Simulation summary

Compound, Space group, Case, Functional, Remark, Result
PdNiAuIn₂, "P3m1, no. 156", "point defect Ni(Pd) (q = 0) (next to 4 Au, 4 In and 3 Pd), 30-atom cell", BEEF-vdW, -, D(E) averaged from about 0.4 eV below to about 0.4 eV above EF 0.474 states/eV per atom
SrRh₂Ga₂, "I4/mmm, no. 139", "point defect V(Ga) (q = 0), 25-atom cell", HSE, -, D(E) averaged from about 0.4 eV below to about 0.4 eV above EF 0.244 states/eV per atom
La₅Sn₂Ge, "Pbam, no. 55", -, GGA-PBEsol, -, D(E) averaged from about 0.4 eV below to about 0.4 eV above EF 1.004 states/eV per atom
Fe₃Co, "C2/m, no. 12", "point defect Ni(Fe) (site 2 of 3), 1 in 24", r²SCAN, -, D(E) averaged from about 0.4 eV below to about 0.4 eV above EF 0.471 states/eV per atom; spin polarization P close to the Fermi level -44.52 %; net spin magnetisation per cell 76.93 μ_B; max. atomic spin moment ms 2.876 μ_B
Hf2Ti3N4, P-3m1, "C substituting for N (site 2 of 2), 1 in 16", r²SCAN, -, D(E) averaged from about 0.4 eV below to about 0.4 eV above EF 0.430 states/eV per atom
SrMg₂Rh₂, "I4/mmm, no. 139", "point defect Al(Mg), 1 in 10", LDA, -, D(E) averaged from about 0.4 eV below to about 0.4 eV above EF 0.446 states/eV per atom
Zr4GaPN2, P-6m2, "O substituting for N, 1 in 8", HSEsol, -, D(E) averaged from about 0.4 eV below to about 0.4 eV above EF 0.262 states/eV per atom
SrRuSn3, I4mm, "Pb substituting for Sn (6-fold site), 1 in 15", HSE, "doubtful: the cells may differ in a second way, such as a distortion that only some of them made, so their differences needn't come from the stated change", D(E) averaged from about 0.4 eV below to about 0.4 eV above EF 0.471 states/eV per atom
1T'-TaTe₂, "C2/m, no. 12", "point defect La(Ta) (site 1 of 2), 1 in 9", LDA, -, D(E) averaged from about 0.4 eV below to about 0.4 eV above EF 0.537 states/eV per atom
IrCo₁₀Ni₃, "P3m1, no. 156", "point defect Cu(Ni) (site 1 of 3), 11.1% Cu", r²SCAN, -, D(E) averaged from about 0.4 eV below to about 0.4 eV above EF 0.823 states/eV per atom; spin polarization P close to the Fermi level -63.54 %; net spin magnetisation per cell 61.33 μ_B; max. atomic spin moment ms 2.067 μ_B
Ba2Cu4SnSb3, P-4m2, "neutral Ba vacancy, 30-atom cell", r²SCAN+D3(BJ)-ATM, -, D(E) averaged from about 0.4 eV below to about 0.4 eV above EF 0.382 states/eV per atom
Pd3In7, Im-3m, "Hf substituting for In (7-fold site), 1 in 28", SOGGA, -, D(E) averaged from about 0.4 eV below to about 0.4 eV above EF 0.268 states/eV per atom
Sr₂MgIr₄Sb₃, "C222, no. 21", "point defect Pd(Ir) (site 1 of 3), 1 in 12", r²SCAN+SOC, -, D(E) averaged from about 0.4 eV below to about 0.4 eV above EF 0.510 states/eV per atom
TaMoN, "P4/nmm, no. 129", "point defect Pt(Mo), 1 in 8", HSE, -, D(E) averaged from about 0.4 eV below to about 0.4 eV above EF 0.271 states/eV per atom
TiNiSi₄, "C2/m, no. 12", "point defect V(Si) (q = 0) (next to 4 Ni and 6 Si), 36-atom cell", SG4, -, D(E) averaged from about 0.4 eV below to about 0.4 eV above EF 0.360 states/eV per atom
SrIrBN, P4/nmm, -, GGA-PBEsol, -, D(E) averaged from about 0.4 eV below to about 0.4 eV above EF 0.422 states/eV per atom
LaZrPd₆, "P4/mmm, no. 123", "point defect V(Pd) (q = 0) (next to 4 La and 8 Pd), 32-atom cell", GGA-PBEsol, -, D(E) averaged from about 0.4 eV below to about 0.4 eV above EF 0.202 states/eV per atom
FeB-type ZrGe, -, "point defect Hf(Zr), 1 in 16", AM05, "doubtful: the average over energy may be far from the value at the Fermi level itself, and can even change the other way", D(E) averaged from about 0.4 eV below to about 0.4 eV above EF 0.316 states/eV per atom
Sc₈InS₄, "I4/m, no. 87", "point defect V(S) (q = 0), 26-atom cell", HSE, -, D(E) averaged from about 0.4 eV below to about 0.4 eV above EF 0.501 states/eV per atom
ZrTiTe₄, "P2/m, no. 10", -, mBEEF, -, D(E) averaged from about 0.4 eV below to about 0.4 eV above EF 0.376 states/eV per atom
Zr₂Rh₂₅, "R3̄m, no. 166", far pair, GGA-PBEsol, -, D(E) averaged from about 0.4 eV below to about 0.4 eV above EF 1.268 states/eV per atom; pair interaction energy (negative = attractive) 0.111 eV
MoAl₅, "P6₃22, no. 182", -, optB88-vdW, -, D(E) averaged from about 0.4 eV below to about 0.4 eV above EF 0.203 states/eV per atom
A15 Nb₃Sn, -, "point defect Hf(Nb), 1 in 24", rev-vdW-DF2, -, D(E) averaged from about 0.4 eV below to about 0.4 eV above EF 1.167 states/eV per atom
Rh₃CuAl₄, "Pmmm, no. 47", -, optPBE-vdW, -, D(E) averaged from about 0.4 eV below to about 0.4 eV above EF 0.363 states/eV per atom
NaZr₂TiF₁₁, "C2/m, no. 12", "point defect V(F) (q = 0) (site 2 of 5), 30-atom cell", GGA-PBEsol, -, D(E) averaged from about 0.4 eV below to about 0.4 eV above EF 0.322 states/eV per atom; spin polarization P close to the Fermi level 85.71 %; net spin magnetisation per cell 3 μ_B; max. atomic spin moment ms 1.101 μ_B
CoIn₅, "I4/mcm, no. 140", -, LDA, -, D(E) averaged from about 0.4 eV below to about 0.4 eV above EF 0.510 states/eV per atom
L12 PtCu₃, -, -, LDA, -, D(E) averaged from about 0.4 eV below to about 0.4 eV above EF 0.488 states/eV per atom
TaRuCo, P63/mmc, "neutral Ta vacancy, 36-atom cell", GGA-PBEsol, -, D(E) averaged from about 0.4 eV below to about 0.4 eV above EF 0.961 states/eV per atom; spin polarization P close to the Fermi level -6.79 %; net spin magnetisation per cell 2.447 μ_B; max. atomic spin moment ms 0.933 μ_B
Ca3Ir2B, C2/c, "neutral Ca-on-Ir antisite, 24-atom cell", GGA-PBEsol, -, D(E) averaged from about 0.4 eV below to about 0.4 eV above EF 0.500 states/eV per atom
Ti₂S₃, "P3̄1c, no. 163", -, GGA-PBEsol, -, D(E) averaged from about 0.4 eV below to about 0.4 eV above EF 0.598 states/eV per atom
Fe7Ir, P4/mmm, "Mn substituting for Ir, 1 in 4", GGA-PBEsol, -, D(E) averaged from about 0.4 eV below to about 0.4 eV above EF 0.946 states/eV per atom; spin polarization P close to the Fermi level 25.45 %; net spin magnetisation per cell 67.81 μ_B; max. atomic spin moment ms 2.405 μ_B
Y2Pd4GaSn3, P-4m2, -, HSE, -, D(E) averaged from about 0.4 eV below to about 0.4 eV above EF 0.408 states/eV per atom